We ran r²SCAN on BaRh2GaAs (I4mm) and found that its As quadrupolar coupling constant C_Q (absolute value) is 1.98 MHz and its highest nuclear quadrupole resonance frequency of arsenic is 0.988 MHz.